rev-vdW-DF2 predicts that SbI [C2/m] has a V/N of 38.2 Å3/atom. r2SCAN meta-GGA predicts that tetragonal TiNb4SiB2 [I4/mcm] has a calculated Eg of 0.00 eV. r2SCAN+D4 gives orthorhombic IF3 (iodine trifluoride) [Pnma] a total magnetic moment per atom of 0.00 μ_B/atom. DFT (PBEsol) predicts that hexagonal U2Ni3Si [P6_3/mmc] has a largest atomic magnetic moment of 1.03 Bohr magnetons, a saturation magnetic polarisation Js of 0.35 T, an absolute DOS spin polarization at EF of 41 % and an energetic preference for ferromagnetism over the lowest-lying alternative ordering of 12 meV per magnetic atom. spin-polarised G0W0 from r2SCAN gives tetragonal CsFeO2 [I-42d] (start: r²SCAN) a lowest empty d level relative to the conduction band minimum (G0W0 on top of r²SCAN) of 0.00 eV. r2SCAN meta-GGA gives hexagonal RbBaAs [P6_3/mmc] a calculated Eg of 0.99 eV. r2SCAN+rVV10 predicts that NiAs-type titanium arsenide has a ΔHf of -1.07 eV atom⁻¹. r2SCAN+rVV10 gives trigonal KBeVO4 [P-3m1] a calculated lowest direct bandgap of 3.61 eV. HSE06 hybrid DFT predicts that TlBi2O4Cl [P4/mmm] has a calculated lowest direct bandgap of 3.07 eV, a volumetric mass density of 8.96 g/cm³ and a ΔE vs. competing phases of 2 meV per atom. r2SCAN meta-GGA predicts that beta-Zr [Im-3m] has a total magnetic moment per atom of 0.00 μ_B/atom. r2SCAN+U gives trigonal Ba5Co5O14 [P-3m1] a volumetric mass density of 6.06 g/cm³ and a ΔE vs. competing phases of 1 meV per atom. r2SCAN meta-GGA gives tetragonal CaFe4Ni8 [I4/mmm] a ΔHf of -0.08 eV atom⁻¹. r2SCAN+rVV10 gives cubic CsNbI6 [F-43m] a ΔHf of -0.82 eV atom⁻¹. DFT (PBE) gives tetragonal Li4OI2 [I4/mmm] a V/N of 20.2 Å3/atom. HSEsol gives PbSnS2 [R-3m] a calculated Eg of 0.00 eV. In experiments on PbSnS2 (Pnma), the optical gap is 1.05 eV. r2SCAN meta-GGA gives hexagonal RbLa2Pt3As3 [P-6m2] a V/N of 24.5 Å3/atom.